Calculated properties

Calculations on a free-standing (100) slab of monoclinic (P21/c) HfO2 with 6 cation layers (adsorbate-free (1 × 2) surface unit cell) with r2SCAN on r2SCAN+rVV10 geometries (remark: not checked against measurements) yield a surface formation energy (mean of both faces) of 2.0 J m⁻², a total energy relative to the bulk m-phase (P21/c) of 556.1 meV per cation and a magnitude of the vacuum-level offset between the two faces of 0.00 eV.
Calculations on a free-standing (011) film of 8 cation layers cut from polar orthorhombic (Pca21) ZrO2 (polar axis c, with 4 H2O taken up on each face and 1 × (H⁺ taken off on the positive face and H⁺ added on the negative face) per 38 Å² cell) with LDA on r2SCAN+rVV10 geometries (remark: not checked against measurements) yield a surface formation energy (mean of both faces, relative to the crystal and free H2O at 0 K) of -1.0 J m⁻², a ΔE vs. bulk m-phase (P21/c) and free H2O at 0 K of -242.8 meV per cation and a bulk energy difference ΔE, parent phase minus monoclinic (P21/c) phase of 40.1 meV per cation.
With PBEsol on r2SCAN+rVV10 geometries, we obtain for a free-standing (011) film of 8 cation layers cut from polar orthorhombic (Pca21) Hf0.5Zr0.5O2 (polar axis c, Hf and Zr in alternate planes, with 1 × (NH2⁻ added on the positive face and H⁺ added on the negative face) per 37 Å² cell) (remark: not checked against measurements) a surface formation energy (mean of both faces, relative to the crystal and free NH3 at 0 K) of 1.2 J m⁻², a ΔE vs. bulk m-phase (P21/c) and free NH3 at 0 K of 412.2 meV per cation and a bulk energy difference ΔE, parent phase minus monoclinic (P21/c) phase of 55.2 meV per cation.